Relaxed structures from a DFT study of N on P's site at the P core of the 30° Shockley partial in BP (F-43m)

They can include metastable forms and reference structures, such as a clean host or a free molecule. Learned potentials proposed many of the starting structures, and made any amorphous part.

The defect in the dipole's cell (B288NP287, charge +2), relaxed in r2SCAN:
576
Lattice="17.1489 -15.7539 0.7958 16.2748 15.7539 -0.6512 0 0 12.8304" pbc="T T T"
P 10.002 7.533 -0.248
B 11.872 8.183 -0.158
B 22.994 8.201 -0.195
P 13.756 4.901 -0.105
P 19.332 4.911 -0.085
B 15.613 5.555 -0.084
B 21.171 5.575 -0.126
P 15.602 7.523 -0.098
P 21.155 7.532 -0.136
B 17.458 8.175 -0.093
P 17.47 10.141 -0.071
P 11.892 10.163 -0.139
B 13.767 10.804 -0.081
B 19.322 10.794 -0.09
P 17.536 2.288 -0.016
B 13.794 2.933 -0.05
B 19.373 2.948 -0.04
P 13.819 12.774 -0.013
P 19.356 12.755 -0.035
B 15.693 13.429 0.008
P 15.776 -0.333 0.084
B 12.034 0.305 0.079
B 17.611 0.323 0.066
B 10.341 -2.336 0.223
B 21.469 -2.283 0.213
P 10.185 -0.388 0.169
P 23.419 -5.552 0.361
B 8.55 -4.95 0.395
B 25.289 -4.867 0.449
P 8.537 -3.001 0.409
P 25.294 -2.863 0.407
P 6.718 -5.611 0.474
B 4.922 -2.346 0.563
B 27.21 -2.255 0.726
P 5.066 -0.385 0.727
B 3.257 0.319 0.801
P 32.979 -0.337 0.927
B 31.159 0.335 0.971
P 3.39 2.297 0.968
P 27.369 -0.285 1.09
B 5.289 2.918 1.05
P 5.317 4.901 1.114
B 27.602 3.023 1.23
P 27.621 4.967 1.26
B 7.191 5.546 1.259
B 9.068 8.208 1.323
P 9.056 2.163 1.427
P 25.77 2.393 1.412
P 10.932 4.868 1.421
B 23.934 5.611 1.373
P 23.92 7.554 1.38
B 10.947 2.872 1.487
B 22.141 2.966 1.503
P 16.553 4.906 1.528
P 22.104 4.927 1.464
B 12.803 5.54 1.479
B 18.401 5.562 1.518
P 12.802 7.521 1.461
P 18.387 7.527 1.506
B 14.668 8.173 1.501
B 20.236 8.186 1.479
P 14.687 10.146 1.525
P 20.243 10.15 1.498
B 16.55 10.798 1.541
B 20.402 0.331 1.641
P 14.746 2.285 1.575
P 20.313 2.296 1.563
B 16.594 2.94 1.575
P 16.597 12.766 1.602
B 18.456 13.423 1.593
B 16.832 -12.774 1.75
P 12.98 -0.345 1.701
P 18.568 -0.33 1.671
P 24.076 -0.277 1.666
B 14.826 0.321 1.671
P 14.976 -13.434 1.759
P 16.874 -10.808 1.811
B 18.735 -10.159 1.828
B 15.036 -7.532 1.845
P 15.018 -5.569 1.833
B 16.864 -4.916 1.823
P 11.266 -2.974 1.844
P 16.817 -2.951 1.774
B 13.093 -2.305 1.781
B 18.662 -2.296 1.773
B 9.012 0.137 1.751
B 13.188 -10.141 1.856
P 13.19 -8.184 1.873
P 18.749 -8.189 1.851
B 20.611 -7.541 1.893
P 20.603 -5.567 1.873
B 11.31 -4.931 1.883
B 22.463 -4.904 1.932
P 22.431 -2.931 1.864
B 24.283 -2.235 1.922
P 24.353 -8.215 2.03
B 9.49 -7.547 1.964
P 9.476 -5.596 1.972
B 7.623 -2.124 1.998
N 7.639 -0.566 1.97
B 25.764 0.534 1.989
P 26.232 -5.552 2.095
B 5.819 -4.942 2.096
P 5.834 -2.977 2.141
B 28.114 -4.924 2.249
P 28.157 -2.949 2.32
B 6.305 0.151 2.289
B 30.057 -2.314 2.39
P 2.299 -0.346 2.369
B 0.473 0.33 2.415
P 30.249 -0.335 2.558
B 28.467 0.337 2.639
P 6.268 2.195 2.638
P 28.517 2.332 2.781
B 8.13 2.878 2.945
P 8.133 4.87 2.906
B 26.698 5.62 2.882
B 24.842 3.113 2.978
P 24.84 5.016 2.972
B 9.999 5.544 2.992
P 10.003 7.535 2.958
B 22.999 8.187 3.009
P 11.934 2.263 3.131
P 23.056 2.333 3.112
P 13.755 4.9 3.101
P 19.335 4.909 3.12
B 15.612 5.555 3.121
B 21.176 5.57 3.079
P 15.602 7.523 3.108
P 21.157 7.528 3.07
B 11.872 8.186 3.05
B 17.457 8.175 3.113
P 17.47 10.141 3.135
P 11.89 10.166 3.071
B 13.764 10.806 3.129
B 19.322 10.796 3.118
B 23.091 0.353 3.217
P 17.541 2.288 3.188
B 13.792 2.932 3.155
B 19.379 2.946 3.164
P 13.814 12.776 3.199
P 19.358 12.759 3.175
B 15.686 13.43 3.22
P 17.74 -13.44 3.343
P 15.788 -0.333 3.281
P 21.302 -0.318 3.279
B 12.015 0.305 3.283
B 17.627 0.323 3.264
B 14.078 -12.763 3.386
B 19.614 -12.783 3.366
P 14.106 -10.8 3.441
P 19.658 -10.816 3.433
B 15.955 -10.15 3.423
P 15.963 -8.185 3.445
B 17.816 -7.535 3.45
P 17.802 -5.568 3.436
B 14.085 -4.92 3.434
P 14.038 -2.957 3.388
P 19.61 -2.95 3.401
B 15.875 -2.298 3.364
B 21.457 -2.282 3.423
P 10.164 -0.386 3.357
B 21.532 -10.176 3.494
P 10.422 -8.191 3.545
P 21.549 -8.197 3.511
B 12.264 -7.535 3.486
P 12.247 -5.579 3.476
B 19.655 -4.917 3.457
B 10.336 -2.329 3.457
B 23.418 -7.541 3.601
P 23.421 -5.552 3.568
B 8.54 -4.935 3.581
P 8.517 -2.964 3.585
P 25.306 -2.875 3.607
P 6.716 -5.615 3.676
B 25.295 -4.872 3.654
B 4.929 -2.349 3.788
B 27.235 -2.267 3.916
P 5.116 -0.381 3.886
B 25.8 0.529 3.878
B 3.279 0.319 3.959
P 27.481 -0.299 4.191
P 32.957 -0.337 4.15
B 31.132 0.334 4.202
P 3.392 2.297 4.16
B 5.289 2.914 4.226
P 5.318 4.902 4.303
B 27.617 3.028 4.407
P 25.794 2.388 4.479
P 27.625 4.97 4.458
B 7.19 5.548 4.462
B 9.067 8.21 4.531
P 9.115 2.229 4.645
P 10.951 4.893 4.629
B 23.933 5.61 4.606
P 23.921 7.552 4.602
B 10.982 2.916 4.697
B 22.136 2.967 4.721
P 16.553 4.905 4.733
P 22.101 4.927 4.679
B 12.815 5.554 4.687
B 18.4 5.558 4.723
P 12.809 7.528 4.668
P 18.382 7.519 4.712
B 14.673 8.177 4.708
B 20.227 8.171 4.685
P 14.69 10.147 4.731
P 20.227 10.126 4.706
B 16.551 10.798 4.747
P 24.18 -0.271 4.763
P 14.752 2.285 4.778
P 20.31 2.296 4.778
B 16.598 2.94 4.779
P 16.597 12.766 4.807
B 18.453 13.424 4.797
P 13.016 -0.344 4.885
P 18.558 -0.331 4.892
B 14.846 0.32 4.865
B 20.385 0.33 4.87
P 14.969 -13.434 4.973
B 16.827 -12.774 4.96
P 16.871 -10.807 5.019
B 18.733 -10.157 5.035
P 15.018 -5.569 5.04
B 16.864 -4.916 5.03
P 11.285 -2.983 5.044
P 16.816 -2.951 4.982
B 13.106 -2.307 4.985
B 18.66 -2.296 4.982
B 9.266 0.275 4.987
B 13.191 -10.139 5.06
P 13.192 -8.183 5.079
P 18.748 -8.187 5.058
B 15.037 -7.531 5.052
B 20.612 -7.537 5.099
P 20.605 -5.563 5.08
B 11.317 -4.939 5.085
B 22.468 -4.898 5.137
P 22.441 -2.921 5.067
B 24.306 -2.227 5.112
P 24.353 -8.213 5.237
B 9.494 -7.557 5.161
P 9.485 -5.611 5.156
P 26.23 -5.55 5.305
B 5.792 -4.985 5.308
B 7.62 -2.427 5.269
P 5.796 -3.045 5.357
B 28.11 -4.919 5.461
P 28.147 -2.939 5.536
B 30.042 -2.309 5.605
P 2.311 -0.344 5.555
B 0.49 0.331 5.605
B 5.917 0.309 5.565
P 7.614 -0.538 5.68
P 30.168 -0.324 5.793
B 28.319 0.36 5.876
P 6.194 2.266 5.86
P 28.472 2.339 5.994
P 8.126 4.874 6.113
B 26.705 5.606 6.088
B 8.121 2.876 6.153
B 24.903 2.961 6.178
P 24.871 4.934 6.175
B 10.001 5.547 6.199
P 10.003 7.537 6.166
B 22.993 8.187 6.217
P 11.965 2.277 6.338
P 23.081 2.312 6.313
P 13.765 4.908 6.308
P 19.331 4.909 6.329
B 15.619 5.558 6.33
B 21.17 5.57 6.288
P 15.604 7.525 6.316
P 21.153 7.524 6.278
B 11.874 8.186 6.257
B 17.458 8.174 6.321
P 17.466 10.14 6.344
P 11.893 10.165 6.276
B 13.767 10.806 6.334
B 19.316 10.789 6.326
B 23.224 0.356 6.399
P 17.537 2.288 6.397
B 13.812 2.941 6.363
B 19.373 2.947 6.373
P 13.818 12.775 6.402
P 19.343 12.752 6.38
B 15.691 13.43 6.424
P 17.745 -13.439 6.546
P 10.331 -0.366 6.548
P 15.783 -0.333 6.492
P 21.372 -0.319 6.468
B 12.122 0.313 6.483
B 17.614 0.322 6.476
B 14.056 -12.77 6.596
B 19.615 -12.783 6.567
P 19.659 -10.815 6.636
B 15.95 -10.153 6.631
P 17.802 -5.567 6.643
B 14.085 -4.921 6.643
P 14.042 -2.958 6.596
P 19.615 -2.946 6.607
B 15.876 -2.299 6.573
B 21.468 -2.283 6.628
P 14.097 -10.803 6.65
B 21.532 -10.178 6.694
P 15.961 -8.186 6.653
P 21.549 -8.197 6.715
B 12.264 -7.54 6.695
B 17.816 -7.535 6.657
P 12.247 -5.584 6.684
B 19.657 -4.914 6.664
B 10.365 -2.345 6.653
P 10.421 -8.197 6.752
B 23.417 -7.539 6.808
P 23.419 -5.55 6.776
B 8.577 -5.027 6.791
P 8.578 -3.116 6.787
P 25.294 -2.862 6.822
P 6.718 -5.631 6.882
B 25.289 -4.866 6.864
B 4.905 -2.349 6.99
B 27.211 -2.254 7.141
P 4.959 -0.355 7.125
B 3.18 0.332 7.203
P 32.979 -0.337 7.34
B 31.159 0.335 7.386
P 3.369 2.308 7.378
P 27.371 -0.284 7.506
B 5.267 2.949 7.451
P 5.307 4.92 7.52
B 27.602 3.024 7.646
P 27.62 4.969 7.677
B 7.187 5.553 7.67
B 9.068 8.211 7.737
P 9.143 2.243 7.839
P 25.77 2.394 7.828
P 10.959 4.902 7.835
B 23.934 5.606 7.789
P 23.922 7.546 7.794
B 11 2.929 7.9
B 22.14 2.964 7.919
P 16.555 4.906 7.943
P 22.103 4.924 7.879
B 12.821 5.56 7.894
B 18.401 5.558 7.933
P 12.811 7.533 7.876
P 18.383 7.52 7.921
B 14.674 8.18 7.916
B 20.229 8.171 7.893
P 20.231 10.127 7.911
P 14.689 10.15 7.94
P 7.679 -0.545 8.025
P 14.758 2.287 7.992
P 20.312 2.295 7.979
B 16.601 2.941 7.991
B 16.55 10.799 7.957
P 16.593 12.767 8.019
B 18.45 13.423 8.009
P 13.034 -0.342 8.114
P 18.566 -0.33 8.087
P 24.076 -0.277 8.081
B 9.39 0.294 8.118
B 14.857 0.322 8.089
B 20.4 0.33 8.057
P 14.974 -13.433 8.174
B 16.829 -12.774 8.163
P 16.872 -10.808 8.225
B 18.733 -10.158 8.242
P 15.018 -5.569 8.248
B 16.864 -4.916 8.238
P 16.818 -2.95 8.19
B 13.114 -2.308 8.198
B 18.663 -2.296 8.188
B 13.188 -10.141 8.272
P 13.19 -8.184 8.289
P 18.748 -8.188 8.266
B 15.036 -7.532 8.261
B 20.61 -7.54 8.306
P 20.602 -5.566 8.287
B 11.321 -4.943 8.298
B 22.463 -4.903 8.347
P 11.292 -2.983 8.254
P 22.43 -2.93 8.279
B 24.283 -2.235 8.338
P 24.352 -8.21 8.444
B 9.499 -7.568 8.381
P 9.493 -5.63 8.383
B 7.652 -2.445 8.379
B 25.764 0.534 8.404
P 26.233 -5.551 8.51
B 5.799 -4.985 8.508
P 5.813 -3.041 8.54
B 28.115 -4.923 8.664
P 28.157 -2.948 8.736
B 6.028 0.292 8.696
B 30.058 -2.314 8.807
P 2.281 -0.347 8.791
B 0.461 0.331 8.839
P 30.252 -0.334 8.975
P 6.216 2.258 9.047
B 28.469 0.337 9.055
P 28.518 2.333 9.198
B 8.131 2.876 9.349
P 8.13 4.875 9.314
B 26.698 5.621 9.303
B 24.842 3.113 9.395
P 24.84 5.016 9.39
B 10.002 5.549 9.405
P 10.003 7.539 9.374
B 23.001 8.179 9.425
P 11.957 2.278 9.55
P 23.056 2.333 9.528
P 13.763 4.908 9.517
P 19.335 4.908 9.537
B 15.618 5.559 9.538
B 21.176 5.568 9.495
P 15.604 7.526 9.524
P 21.156 7.524 9.485
B 11.874 8.188 9.466
B 17.459 8.176 9.529
P 11.891 10.168 9.487
B 13.765 10.807 9.546
B 19.323 10.792 9.532
B 23.091 0.353 9.633
P 17.542 2.288 9.607
B 13.807 2.94 9.573
B 19.379 2.945 9.582
P 17.47 10.142 9.551
P 13.814 12.777 9.616
P 19.359 12.756 9.585
B 15.686 13.43 9.638
P 10.275 -0.371 9.747
P 15.792 -0.333 9.707
P 21.301 -0.318 9.696
B 12.085 0.313 9.7
B 17.629 0.323 9.687
P 17.734 -13.438 9.76
B 14.078 -12.763 9.802
B 19.604 -12.779 9.783
P 19.655 -10.812 9.849
B 15.955 -10.151 9.839
P 14.045 -2.957 9.808
P 19.61 -2.95 9.818
B 15.88 -2.298 9.784
B 21.457 -2.282 9.839
P 14.106 -10.8 9.858
B 21.527 -10.169 9.908
P 15.963 -8.185 9.861
P 21.547 -8.193 9.927
B 12.265 -7.536 9.905
B 17.817 -7.535 9.866
P 12.249 -5.581 9.895
P 17.801 -5.568 9.852
B 14.087 -4.92 9.853
B 19.655 -4.917 9.873
B 10.358 -2.333 9.857
P 10.423 -8.191 9.97
B 23.417 -7.539 10.016
P 23.421 -5.551 9.983
B 8.562 -4.977 9.998
P 8.557 -3.031 9.98
P 25.306 -2.875 10.023
P 6.72 -5.627 10.089
B 25.295 -4.872 10.07
B 4.938 -2.354 10.187
B 27.235 -2.267 10.332
P 5.095 -0.384 10.305
B 25.8 0.529 10.294
B 3.26 0.322 10.396
P 27.481 -0.299 10.607
P 32.959 -0.338 10.575
B 31.133 0.334 10.623
P 3.383 2.302 10.578
B 5.274 2.937 10.648
P 5.312 4.913 10.723
B 27.617 3.028 10.824
P 25.794 2.388 10.896
P 27.625 4.97 10.877
B 7.189 5.548 10.876
B 9.067 8.209 10.947
P 9.113 2.248 11.041
P 10.952 4.897 11.044
B 23.933 5.612 11.024
P 23.921 7.555 11.023
B 10.982 2.922 11.108
B 22.136 2.968 11.138
P 22.102 4.928 11.097
B 12.815 5.555 11.102
B 18.4 5.558 11.14
P 12.809 7.529 11.084
P 18.383 7.52 11.129
B 14.674 8.178 11.124
B 20.229 8.172 11.101
P 14.691 10.148 11.147
P 20.231 10.127 11.12
P 24.181 -0.272 11.179
P 14.751 2.285 11.2
P 20.31 2.296 11.195
B 16.597 2.94 11.198
P 16.553 4.905 11.151
B 16.554 10.799 11.163
P 16.602 12.766 11.223
B 18.462 13.425 11.212
P 13.006 -0.344 11.324
P 18.558 -0.33 11.312
B 9.278 0.3 11.284
B 14.841 0.321 11.298
B 20.385 0.33 11.288
P 14.97 -13.434 11.391
B 16.828 -12.774 11.38
P 16.872 -10.808 11.437
B 16.864 -4.916 11.448
P 16.817 -2.951 11.401
B 13.106 -2.307 11.404
B 18.66 -2.296 11.4
B 18.733 -10.158 11.454
B 13.191 -10.138 11.477
P 13.192 -8.183 11.498
P 18.749 -8.188 11.476
B 15.037 -7.531 11.469
B 20.612 -7.539 11.517
P 15.018 -5.569 11.458
P 20.605 -5.564 11.497
B 11.316 -4.934 11.505
P 11.285 -2.977 11.459
P 22.441 -2.922 11.482
B 24.306 -2.228 11.528
B 9.492 -7.546 11.592
P 9.48 -5.595 11.594
B 22.468 -4.899 11.553
B 7.623 -2.415 11.613
P 24.353 -8.213 11.651
P 26.23 -5.55 11.721
B 5.798 -4.986 11.718
P 7.633 -0.537 11.671
P 5.805 -3.048 11.764
B 28.109 -4.919 11.877
P 28.147 -2.94 11.952
B 30.042 -2.309 12.021
P 2.329 -0.347 11.988
B 0.501 0.33 12.034
B 5.997 0.318 12.001
P 30.166 -0.324 12.21
B 28.318 0.359 12.293
P 6.2 2.27 12.265
P 28.473 2.338 12.41
P 8.124 4.868 12.526
B 26.704 5.61 12.506
B 8.107 2.868 12.563
B 24.903 2.962 12.594
P 24.872 4.936 12.592
B 9.995 5.54 12.614
P 23.082 2.313 12.729
B 23.225 0.357 12.814
P 11.937 2.265 12.758
P 21.373 -0.32 12.883
P 17.749 -13.439 12.966
B 14.056 -12.77 13.013
B 19.621 -12.786 12.991
B 15.951 -10.153 13.048
P 14.035 -2.956 13.016
P 19.616 -2.947 13.023
B 15.872 -2.298 12.992
P 14.098 -10.804 13.066
P 19.662 -10.818 13.056
B 21.535 -10.182 13.12
P 15.962 -8.186 13.069
P 21.551 -8.2 13.136
B 12.262 -7.536 13.112
B 17.816 -7.535 13.074
P 12.243 -5.579 13.103
P 17.803 -5.568 13.059
B 14.082 -4.919 13.061
B 19.658 -4.915 13.081
P 10.418 -8.192 13.174
B 23.418 -7.542 13.225
